First-principles data

With DFT-PBEsol, we obtain for wurtzite Al0.75Sc0.25N doped with Mg on 6.25% of cation sites and charge-compensated by vacancies on 2.08% of the N sites (stress-free, one quasi-random Al33Sc12Mg3N47 cell) (remark: the same calculation in r2SCAN+rVV10 missed its lab check) a high-frequency dielectric constant perpendicular to the c axis of 5.32 and an ion-clamped dielectric constant parallel to c of 5.69.
Calculations on a single gas-phase pair of neutral B and Xe atoms (lowest electronic state found, positive if the Xe end is positive) with scalar-relativistic r²SCAN yield a dipole at 0.15 Å internuclear separation of 3.24 D, a dipole at 0.2 Å internuclear separation of -2.84 D, a dipole at 0.25 Å internuclear separation of -2.82 D, a dipole at 0.3 Å internuclear separation of -3.25 D, a dipole at 0.35 Å internuclear separation of 3.12 D and a dipole at 0.4 Å internuclear separation of 2.78 D.
Calculations on an antipolar Pbca Hf0.5Zr0.5O2 (201) slab in vacuum (5 cation layers) (indexed on a 10.0 × 5.2 × 5.1 Å cell, Hf and Zr in alternate planes, bare) with r²SCAN on r²SCAN+rVV10 geometries (remark: not checked against measurements; it may have no barrier to the lower form; only metastable) yield a surface energy σ (mean of both faces) of 1.62 J/m2, a relative energy with the bulk monoclinic (P21/c) phase set to zero of 798.1 meV per cation and an abs. face-to-face vacuum-level offset of 0.33 eV.
Calculations on gaseous Mo(C2H4)(CO) (name: carbonyl(ethylene)molybdenum) with binary-encounter-Bethe (BEB) theory on Hartree-Fock orbitals with an ωB97M-V threshold (remark: not checked against measurements; Hartree-Fock's electronic state may differ from DFT's; a ground state's spin is unsure) yield a peak total electron-impact ionisation cross-section of 14.0 Å² and an electron kinetic energy at the ionisation cross-section peak (E_peak) of 72 eV.
With LAK on r²SCAN geometries, we obtain for an O atom (bonded to 2 Ga and 1 Zn; 2.50 Å from the defect) at an O vacancy (charge 0; the missing O was bonded to 2 In, 1 Ga and 1 Zn; nearest metals Zn at 1.8 Å, In at 1.9 Å, In at 2.7 Å, Ga at 3.3 Å and Ga at 3.5 Å) in amorphous InGaZnO4 (cooled at 270 K/ps) (remark: such values missed their lab check; a learned potential made the glass; includes a lasting rearrangement of the glass) a ¹⁷O QCC (C_Q) of 4.73 MHz.
Calculations on the gas-phase dissociative ionization e⁻ + SnHMe → SnH⁺ + CH3 + 2 e⁻ with CCSD(T)//ωB97X-D3(BJ) (remark: not checked against measurements) yield a thermochemical reaction threshold ΔE(0 K) of 9.60 eV.
Calculations on a Zn atom (bonded to 4 O; 3.32 Å from the defect) at an O vacancy holding one H (charge +1; as H on metal; the missing O was bonded to 2 In and 2 Zn; nearest metals Zn at 1.8 Å, Zn at 1.9 Å, In at 2.2 Å, In at 2.6 Å and Ga at 3.4 Å) in amorphous In-Ga-Zn-O (In:Ga:Zn = 2:1:2) with HSE06 on r²SCAN geometries (remark: such values missed their lab check; a learned potential made the glass) yield a C_Q (e²qQ/h) of ⁶⁷Zn of 10.9 MHz.
Calculations on the ligand transfer Cl* + HCOOH → HCOO* + HCl, which hands HCOO to a top Hf atom (originally bonded to 4 O and 3 Cl) on chlorinated monoclinic HfO2(-111) surface at a Cl coverage of 9.2 nm⁻² (1.31 nm² cell) with RPBE//r²SCAN+rVV10 (remark: not checked against measurements; includes the strain of a crowded layer) yield an adsorption energy of the unreacted molecule (negative = exothermic) of 0.39 eV.